Relaxed structures from a DFT study of these cases:
- the reaction Zr(acnac)* + F* + Hacnac(g) → Zr(acnac)2* + HF(g) (acnac = 4-iminopent-2-en-2-olate) at a top Zr atom (originally bonded to 6 F; already out on the surface, 6.4 Å from its lattice site) on fluorinated monoclinic ZrO2(-111), with 18.0 F per nm²
- the reaction Zr(acnac)2* + 2 F* → Zr vacancy + ZrF2(acnac)2(g) (acnac = 4-iminopent-2-en-2-olate) at a top Zr atom (originally bonded to 6 F; already out on the surface, 6.4 Å from its lattice site) on fluorinated monoclinic ZrO2(-111), with 18.0 F per nm²
- the reaction Zr* + 4 F* → Zr vacancy + ZrF4(g) at a top Zr atom (originally bonded to 6 F; already out on the surface, 6.4 Å from its lattice site) on fluorinated monoclinic ZrO2(-111), with 18.0 F per nm²
- the reaction Zr* + 4 F* + 2 Hacnac(g) → Zr vacancy + ZrF2(acnac)2(g) + 2 HF(g) (acnac = 4-iminopent-2-en-2-olate) at a top Zr atom (originally bonded to 6 F; already out on the surface, 6.4 Å from its lattice site) on fluorinated monoclinic ZrO2(-111), with 18.0 F per nm²
- a top Zr atom (originally bonded to 6 F; already out on the surface, 6.4 Å from its lattice site) carrying 1 acnac (the surface has 1 F fewer; acnac = 4-iminopent-2-en-2-olate) on fluorinated monoclinic ZrO2(-111), with 18.0 F per nm²
- a top Zr atom (originally bonded to 6 F; already out on the surface, 6.4 Å from its lattice site) carrying 2 acnac (the surface has 2 F fewer; acnac = 4-iminopent-2-en-2-olate) on fluorinated monoclinic ZrO2(-111), with 18.0 F per nm²

They can include metastable forms and reference structures, such as a clean host or a free molecule. Learned potentials proposed many of the starting structures, and made any amorphous part.

A slab (C10F46H16N2O50Zr36), relaxed in r2SCAN+rVV10 with the first 48 atoms held:
160
Lattice="11.9703 0 0 -4.9808 11.1149 0 0 0 30" pbc="T T F"
F 9.416 1.998 6.005
F 3.769 5.708 6.004
F -1.879 9.416 6
F 6.556 1.361 6.582
F 0.907 5.067 6.582
F 7.224 8.771 6.582
F 2.499 2.951 6.812
F 8.819 6.657 6.812
F 3.168 10.36 6.813
F -0.054 2.424 6.918
F 6.268 6.127 6.92
F 0.618 9.832 6.919
F 1.662 0.015 7.116
F 7.983 3.722 7.116
F 2.332 7.427 7.116
F 10.669 0.321 7.457
F 5.018 4.027 7.457
F -0.633 7.733 7.457
Zr 9.733 2.516 7.792
Zr 4.082 6.221 7.793
Zr -1.568 9.925 7.79
O 4.276 0.652 7.855
O -1.375 4.358 7.854
O 4.945 8.062 7.856
Zr 6.382 0.217 8.083
Zr 0.73 3.923 8.081
Zr 7.05 7.628 8.082
Zr 3.832 2.529 8.253
Zr -1.818 6.235 8.253
Zr 4.502 9.94 8.254
F 8.421 0.907 8.529
F 2.77 4.612 8.528
F -2.88 8.319 8.529
Zr 0.496 0.382 8.725
Zr 6.815 4.087 8.724
Zr 1.165 7.793 8.724
F 1.828 2.098 8.913
F 8.149 5.802 8.914
F 2.499 9.507 8.915
O 5.924 2.207 8.965
O 0.273 5.912 8.964
O 6.593 9.617 8.966
O -0.662 2.122 9.224
O 5.658 5.827 9.225
O 0.008 9.533 9.225
O 8.57 3.279 9.473
O 2.92 6.984 9.473
O -2.73 10.69 9.473
O 3.853 2.983 10.179
O -1.819 6.66 10.218
O 4.535 10.379 10.208
O 6.674 0.231 10.534
O 0.995 3.951 10.509
O 7.352 7.635 10.618
O 0.226 0.293 10.833
O 6.55 4.009 10.825
O 0.904 7.718 10.833
Zr 5.554 2.012 11.125
O 4.238 0.459 11.238
Zr -0.137 5.756 11.151
Zr 6.241 9.436 11.183
Zr -0.272 2.361 11.281
O -1.397 4.149 11.316
O 4.924 7.863 11.288
Zr 0.382 9.78 11.33
Zr 6.064 6.06 11.423
Zr 8.606 3.567 11.481
Zr 2.989 7.265 11.494
O 9.759 1.746 11.607
O -1.576 9.155 11.598
Zr -2.691 10.98 11.558
Zr 2.771 3.836 11.738
O 4.084 5.442 11.653
Zr 8.481 0.157 11.776
Zr -2.848 7.562 11.868
O 1.71 1.931 12.08
O 8.116 5.563 12.147
O 2.481 9.306 12.054
O 7.365 1.981 12.308
O 1.668 5.699 12.343
O -3.963 9.421 12.428
O 4.404 2.847 12.61
O -1.137 6.577 12.732
O 5.184 10.303 12.726
F -0.248 2.686 13.397
O 0.488 10.191 13.367
O 6.114 6.525 13.468
F 8.962 3.678 13.595
O 2.693 0.136 13.672
O 3.285 7.429 13.679
O 8.11 0.048 13.944
O 2.445 3.763 13.91
O 6.427 3.905 13.961
O -3.228 7.423 13.98
F 0.803 7.624 14.103
Zr 2.171 9.289 14.128
Zr 1.433 1.795 14.317
Zr 7.769 5.433 14.315
Zr 2.128 5.775 14.438
O 0.198 0.165 14.51
O 5.622 1.465 14.519
Zr 7.533 2.127 14.533
Zr 4.578 3.367 14.572
Zr -3.501 9.503 14.694
Zr -1.203 7.065 14.808
F 6.28 8.896 14.751
O -1.451 9.055 14.803
Zr 5.222 10.888 14.779
F 9.671 1.721 14.946
F 0.209 5.332 14.894
Zr -0.63 10.981 15.047
O 4.085 5.316 15.088
Zr 4.946 7.163 15.126
F 3.929 9.194 15.338
F 3.292 1.903 15.412
F -2.432 5.554 15.453
F 7.959 3.721 15.796
F 1.089 9.813 15.778
F 0.807 2.588 15.949
F 6.706 6.172 15.878
F 2.382 7.012 16.005
F -2.58 10.869 16.077
F 7.404 1.231 16.386
F -3.756 8.585 16.367
F 5.364 3.129 16.547
F -0.546 7.186 16.62
F 5.315 10.835 16.709
F 4.829 0.531 16.944
F 4.939 7.508 17.009
H -1.539 3.575 17.487
Zr 6.168 1.81 18.105
H 8.966 1.958 18.243
H -1.74 5.191 18.184
H 1.864 7.955 18.167
H 3.145 10.865 18.302
C 10.058 4.129 18.351
N 8.199 2.576 18.495
H 3.403 8.741 18.538
C 8.607 3.828 18.581
N 2.197 11.014 18.64
C 7.736 4.893 18.891
H 4.674 5.904 18.899
H 8.141 5.894 18.92
C 2.38 8.598 18.886
C 1.631 9.886 19.004
O 5.832 3.548 19.131
H -1.331 3.817 19.223
C 6.401 4.714 19.181
H 2.424 0.047 19.405
O 4.916 1.03 19.499
C 0.299 9.825 19.488
C 5.514 5.838 19.592
H 6.039 6.79 19.592
H -0.112 8.848 19.699
C -0.484 10.927 19.714
H 2.387 8.07 19.841
C -1.888 10.826 20.203
H -2.152 9.808 20.479
H 5.108 5.631 20.585
H 2.946 0.38 21.052

A slab (C10F46H16N2O50Zr36), relaxed in r2SCAN+rVV10 with the first 48 atoms held:
160
Lattice="11.9703 0 0 -4.9808 11.1149 0 0 0 30" pbc="T T F"
F 9.416 1.998 6.005
F 3.769 5.708 6.004
F -1.879 9.416 6
F 6.556 1.361 6.582
F 0.907 5.067 6.582
F 7.224 8.771 6.582
F 2.499 2.951 6.812
F 8.819 6.657 6.812
F 3.168 10.36 6.813
F -0.054 2.424 6.918
F 6.268 6.127 6.92
F 0.618 9.832 6.919
F 1.662 0.015 7.116
F 7.983 3.722 7.116
F 2.332 7.427 7.116
F 10.669 0.321 7.457
F 5.018 4.027 7.457
F -0.633 7.733 7.457
Zr 9.733 2.516 7.792
Zr 4.082 6.221 7.793
Zr -1.568 9.925 7.79
O 4.276 0.652 7.855
O -1.375 4.358 7.854
O 4.945 8.062 7.856
Zr 6.382 0.217 8.083
Zr 0.73 3.923 8.081
Zr 7.05 7.628 8.082
Zr 3.832 2.529 8.253
Zr -1.818 6.235 8.253
Zr 4.502 9.94 8.254
F 8.421 0.907 8.529
F 2.77 4.612 8.528
F -2.88 8.319 8.529
Zr 0.496 0.382 8.725
Zr 6.815 4.087 8.724
Zr 1.165 7.793 8.724
F 1.828 2.098 8.913
F 8.149 5.802 8.914
F 2.499 9.507 8.915
O 5.924 2.207 8.965
O 0.273 5.912 8.964
O 6.593 9.617 8.966
O -0.662 2.122 9.224
O 5.658 5.827 9.225
O 0.008 9.533 9.225
O 8.57 3.279 9.473
O 2.92 6.984 9.473
O -2.73 10.69 9.473
O 3.853 2.982 10.179
O -1.819 6.66 10.218
O 4.536 10.378 10.207
O 6.673 0.231 10.534
O 0.995 3.952 10.51
O 7.352 7.634 10.619
O 0.227 0.293 10.833
O 6.55 4.01 10.825
O 0.904 7.717 10.833
Zr 5.552 2.013 11.125
O 4.237 0.459 11.239
Zr -0.138 5.756 11.151
Zr 6.242 9.436 11.182
Zr -0.272 2.361 11.28
O -1.397 4.15 11.315
O 4.924 7.863 11.288
Zr 0.381 9.779 11.331
Zr 6.064 6.061 11.425
Zr 8.607 3.57 11.48
Zr 2.989 7.265 11.494
O 9.758 1.747 11.606
O -1.576 9.154 11.597
Zr -2.69 10.979 11.56
Zr 2.771 3.836 11.738
O 4.084 5.442 11.653
Zr 8.482 0.156 11.772
Zr -2.848 7.561 11.87
O 1.711 1.93 12.081
O 8.114 5.565 12.149
O 2.48 9.305 12.052
O 7.366 1.982 12.304
O 1.668 5.699 12.344
O -3.963 9.42 12.43
O 4.404 2.85 12.61
O -1.138 6.576 12.734
O 5.187 10.305 12.723
F -0.246 2.687 13.396
O 0.486 10.188 13.368
O 6.113 6.527 13.472
F 8.959 3.683 13.595
O 2.692 0.135 13.676
O 3.285 7.429 13.677
O 8.11 0.045 13.932
O 2.445 3.763 13.909
O 6.426 3.907 13.957
O -3.23 7.421 13.984
F 0.801 7.622 14.104
Zr 2.168 9.288 14.126
Zr 1.434 1.795 14.316
Zr 7.765 5.433 14.32
Zr 2.128 5.775 14.438
O 0.199 0.165 14.516
O 5.619 1.463 14.509
Zr 7.531 2.123 14.515
Zr 4.578 3.366 14.573
Zr -3.499 9.503 14.696
Zr -1.205 7.063 14.81
F 6.276 8.898 14.756
O -1.451 9.053 14.806
Zr 5.22 10.888 14.777
F 9.673 1.723 14.922
F 0.209 5.33 14.896
O 4.083 5.315 15.09
Zr 4.94 7.163 15.13
Zr -0.628 10.982 15.059
F 3.927 9.198 15.338
F 3.291 1.904 15.414
F -2.435 5.55 15.458
F 7.952 3.7 15.798
F 1.085 9.807 15.779
F 0.808 2.59 15.946
F 6.698 6.163 15.886
F 2.389 7.018 16.001
F -2.572 10.866 16.082
F 7.414 1.183 16.347
F -3.761 8.589 16.369
F 5.378 3.121 16.542
F -0.539 7.185 16.621
F 5.291 10.868 16.711
F 4.843 0.546 16.947
F 4.932 7.519 17.011
H -1.451 3.432 17.189
Zr 6.249 1.813 18.079
H 9.044 1.719 18.176
C -1.648 3.776 18.208
H 1.567 7.927 18.162
H 3.074 10.728 18.226
H -1.323 4.812 18.288
N 8.341 2.405 18.441
C 8.865 3.615 18.512
H 3.179 8.586 18.474
N 2.153 10.948 18.596
C 8.103 4.755 18.841
H -1.047 3.156 18.878
H 8.602 5.713 18.874
H 5.149 6.052 18.883
C 2.161 8.526 18.858
C 1.522 9.87 18.997
O 6.08 3.595 19.071
C 6.759 4.7 19.136
O 4.988 1.14 19.516
C 0.213 9.915 19.547
C 5.986 5.898 19.566
H 6.599 6.796 19.573
H 2.436 0.368 19.656
H 2.161 8 19.816
H -0.252 8.974 19.807
C -0.477 11.073 19.792
C -1.842 11.082 20.392
H 5.572 5.721 20.562
H -2.163 10.086 20.685
H 3.12 0.635 21.255

A slab (C10F46H16N2O50Zr36), relaxed in r2SCAN+rVV10 with the first 48 atoms held:
160
Lattice="11.9703 0 0 -4.9808 11.1149 0 0 0 30" pbc="T T F"
F 9.416 1.998 6.005
F 3.769 5.708 6.004
F -1.879 9.416 6
F 6.556 1.361 6.582
F 0.907 5.067 6.582
F 7.224 8.771 6.582
F 2.499 2.951 6.812
F 8.819 6.657 6.812
F 3.168 10.36 6.813
F -0.054 2.424 6.918
F 6.268 6.127 6.92
F 0.618 9.832 6.919
F 1.662 0.015 7.116
F 7.983 3.722 7.116
F 2.332 7.427 7.116
F 10.669 0.321 7.457
F 5.018 4.027 7.457
F -0.633 7.733 7.457
Zr 9.733 2.516 7.792
Zr 4.082 6.221 7.793
Zr -1.568 9.925 7.79
O 4.276 0.652 7.855
O -1.375 4.358 7.854
O 4.945 8.062 7.856
Zr 6.382 0.217 8.083
Zr 0.73 3.923 8.081
Zr 7.05 7.628 8.082
Zr 3.832 2.529 8.253
Zr -1.818 6.235 8.253
Zr 4.502 9.94 8.254
F 8.421 0.907 8.529
F 2.77 4.612 8.528
F -2.88 8.319 8.529
Zr 0.496 0.382 8.725
Zr 6.815 4.087 8.724
Zr 1.165 7.793 8.724
F 1.828 2.098 8.913
F 8.149 5.802 8.914
F 2.499 9.507 8.915
O 5.924 2.207 8.965
O 0.273 5.912 8.964
O 6.593 9.617 8.966
O -0.662 2.122 9.224
O 5.658 5.827 9.225
O 0.008 9.533 9.225
O 8.57 3.279 9.473
O 2.92 6.984 9.473
O -2.73 10.69 9.473
O 3.853 2.983 10.178
O -1.82 6.659 10.218
O 4.536 10.377 10.206
O 6.673 0.23 10.534
O 0.995 3.951 10.509
O 7.352 7.634 10.618
O 0.227 0.292 10.833
O 6.551 4.011 10.824
O 0.903 7.716 10.833
Zr 5.551 2.013 11.124
O 4.237 0.459 11.239
Zr -0.137 5.756 11.151
Zr 6.243 9.435 11.182
Zr -0.271 2.36 11.28
O -1.397 4.15 11.316
O 4.924 7.863 11.289
Zr 0.381 9.779 11.331
Zr 6.064 6.061 11.424
Zr 8.607 3.571 11.479
Zr 2.989 7.264 11.494
O 9.759 1.747 11.605
O -1.577 9.154 11.597
Zr -2.691 10.979 11.56
Zr 2.771 3.836 11.739
O 4.084 5.443 11.653
Zr 8.483 0.155 11.77
Zr -2.848 7.561 11.869
O 1.711 1.93 12.081
O 8.113 5.565 12.149
O 2.48 9.304 12.051
O 7.366 1.983 12.302
O 1.668 5.699 12.343
O -3.963 9.42 12.429
O 4.404 2.852 12.609
O -1.138 6.577 12.734
O 5.188 10.304 12.723
F -0.245 2.687 13.397
O 0.486 10.187 13.368
O 6.115 6.529 13.472
F 8.958 3.683 13.596
O 2.692 0.134 13.676
O 3.283 7.429 13.683
O 8.11 0.044 13.929
O 2.444 3.762 13.91
O 6.426 3.908 13.957
O -3.23 7.421 13.985
F 0.801 7.621 14.105
Zr 2.167 9.289 14.124
Zr 1.434 1.794 14.316
Zr 7.765 5.433 14.319
Zr 2.126 5.773 14.442
O 0.199 0.164 14.518
O 5.619 1.463 14.505
Zr 7.532 2.122 14.511
Zr 4.579 3.366 14.575
Zr -3.498 9.503 14.697
Zr -1.205 7.063 14.811
F 6.275 8.898 14.757
O -1.45 9.053 14.806
Zr 5.22 10.887 14.777
F 9.675 1.723 14.916
F 0.205 5.328 14.892
O 4.085 5.316 15.086
Zr 4.942 7.162 15.127
Zr -0.627 10.983 15.063
F 3.924 9.198 15.34
F 3.292 1.903 15.413
F -2.436 5.546 15.455
F 7.95 3.69 15.802
F 1.084 9.805 15.779
F 0.812 2.59 15.948
F 6.699 6.163 15.886
F 2.373 7.002 16.011
F -2.57 10.866 16.084
F 7.418 1.167 16.334
F -3.762 8.589 16.369
F 5.381 3.118 16.539
F -0.542 7.184 16.622
F 5.287 10.872 16.712
F 4.847 0.551 16.946
F 4.921 7.511 17.01
H -1.44 3.56 17.09
Zr 6.276 1.815 18.071
H 9.064 1.626 18.157
C -1.556 3.639 18.175
H 1.454 7.92 18.168
H 3.041 10.681 18.207
N 8.388 2.337 18.427
C 8.959 3.525 18.506
H -1.137 4.594 18.487
H 3.087 8.538 18.452
H -0.985 2.821 18.618
N 2.129 10.927 18.584
C 8.244 4.691 18.846
H 5.393 6.149 18.826
H 8.783 5.625 18.9
C 2.074 8.506 18.852
O 6.173 3.612 19.041
C 1.473 9.868 18.994
C 6.896 4.688 19.129
O 5.006 1.18 19.514
C 6.167 5.913 19.559
H 6.832 6.77 19.648
C 0.172 9.95 19.557
H 2.436 0.466 19.679
C 4.495 0.012 19.802
H 2.076 7.986 19.812
H -0.314 9.024 19.829
C 3.136 0.059 20.413
H 5.672 5.723 20.514
H -2.186 10.188 20.721
H 3.138 0.737 21.268

A slab (C10F46H16N2O50Zr36), relaxed in r2SCAN+rVV10 with the first 48 atoms held:
160
Lattice="11.9703 0 0 -4.9808 11.1149 0 0 0 30" pbc="T T F"
F 9.416 1.998 6.005
F 3.769 5.708 6.004
F -1.879 9.416 6
F 6.556 1.361 6.582
F 0.907 5.067 6.582
F 7.224 8.771 6.582
F 2.499 2.951 6.812
F 8.819 6.657 6.812
F 3.168 10.36 6.813
F -0.054 2.424 6.918
F 6.268 6.127 6.92
F 0.618 9.832 6.919
F 1.662 0.015 7.116
F 7.983 3.722 7.116
F 2.332 7.427 7.116
F 10.669 0.321 7.457
F 5.018 4.027 7.457
F -0.633 7.733 7.457
Zr 9.733 2.516 7.792
Zr 4.082 6.221 7.793
Zr -1.568 9.925 7.79
O 4.276 0.652 7.855
O -1.375 4.358 7.854
O 4.945 8.062 7.856
Zr 6.382 0.217 8.083
Zr 0.73 3.923 8.081
Zr 7.05 7.628 8.082
Zr 3.832 2.529 8.253
Zr -1.818 6.235 8.253
Zr 4.502 9.94 8.254
F 8.421 0.907 8.529
F 2.77 4.612 8.528
F -2.88 8.319 8.529
Zr 0.496 0.382 8.725
Zr 6.815 4.087 8.724
Zr 1.165 7.793 8.724
F 1.828 2.098 8.913
F 8.149 5.802 8.914
F 2.499 9.507 8.915
O 5.924 2.207 8.965
O 0.273 5.912 8.964
O 6.593 9.617 8.966
O -0.662 2.122 9.224
O 5.658 5.827 9.225
O 0.008 9.533 9.225
O 8.57 3.279 9.473
O 2.92 6.984 9.473
O -2.73 10.69 9.473
O 3.852 2.982 10.179
O -1.82 6.659 10.219
O 4.536 10.377 10.207
O 6.673 0.231 10.534
O 0.995 3.952 10.51
O 7.353 7.634 10.619
O 0.227 0.293 10.833
O 6.55 4.011 10.825
O 0.903 7.716 10.833
Zr 5.551 2.013 11.125
O 4.237 0.459 11.24
Zr -0.137 5.756 11.151
Zr 6.243 9.436 11.182
Zr -0.272 2.361 11.28
O -1.397 4.15 11.316
O 4.924 7.863 11.288
Zr 0.381 9.779 11.331
Zr 6.063 6.061 11.425
Zr 8.607 3.571 11.48
Zr 2.989 7.265 11.494
O 9.759 1.748 11.606
O -1.576 9.153 11.597
Zr -2.69 10.979 11.561
Zr 2.771 3.836 11.739
O 4.084 5.442 11.652
Zr 8.483 0.155 11.77
Zr -2.849 7.561 11.87
O 1.711 1.929 12.08
O 8.112 5.565 12.15
O 2.48 9.304 12.05
O 7.366 1.983 12.302
O 1.668 5.698 12.345
O -3.962 9.42 12.431
O 4.404 2.851 12.61
O -1.139 6.575 12.734
O 5.189 10.305 12.723
F -0.245 2.687 13.396
O 0.486 10.186 13.368
O 6.112 6.528 13.474
F 8.957 3.685 13.597
O 2.692 0.134 13.677
O 3.285 7.429 13.677
O 8.11 0.043 13.927
O 2.445 3.763 13.909
O 6.426 3.908 13.958
O -3.231 7.421 13.985
F 0.801 7.619 14.103
Zr 2.167 9.287 14.125
Zr 1.435 1.794 14.315
Zr 7.762 5.433 14.321
Zr 2.126 5.774 14.439
O 0.199 0.164 14.519
O 5.618 1.462 14.504
Zr 7.532 2.121 14.509
Zr 4.578 3.365 14.575
Zr -3.498 9.503 14.697
Zr -1.206 7.063 14.809
F 6.275 8.898 14.76
O -1.451 9.052 14.804
Zr 5.221 10.887 14.776
F 9.675 1.722 14.913
F 0.209 5.328 14.897
O 4.082 5.315 15.09
Zr 4.938 7.163 15.133
Zr -0.626 10.983 15.063
F 3.926 9.199 15.339
F 3.292 1.903 15.414
F -2.437 5.546 15.455
F 7.948 3.686 15.806
F 1.083 9.803 15.779
F 0.813 2.59 15.947
F 6.695 6.16 15.889
F 2.39 7.021 15.999
F -2.569 10.864 16.085
F 7.418 1.158 16.328
F -3.759 8.586 16.369
F 5.38 3.114 16.539
F -0.537 7.184 16.618
F 5.285 10.875 16.712
F 4.85 0.551 16.946
F 4.925 7.518 17.015
H -1.412 3.704 17.094
H 9.076 1.576 18.143
Zr 6.289 1.813 18.065
C -1.506 3.568 18.176
H 1.441 7.924 18.152
H 3.038 10.664 18.2
N 8.413 2.299 18.417
H -0.974 2.651 18.431
C 9.008 3.472 18.508
H 3.075 8.524 18.464
N 2.128 10.918 18.578
H -1.031 4.421 18.657
H 5.509 6.177 18.795
C 8.315 4.651 18.855
H 8.874 5.574 18.917
C 2.057 8.499 18.85
O 6.221 3.615 19.025
C 1.467 9.864 18.993
C 6.966 4.676 19.124
O 5.021 1.19 19.515
C 6.258 5.916 19.546
C 0.167 9.959 19.559
H 2.449 0.512 19.701
H 6.942 6.754 19.66
C 4.502 0.026 19.806
H 2.04 7.97 19.806
H -0.325 9.037 19.835
C 3.148 0.085 20.425
H 5.733 5.731 20.486
H -2.187 10.216 20.723
H 3.166 0.751 21.29
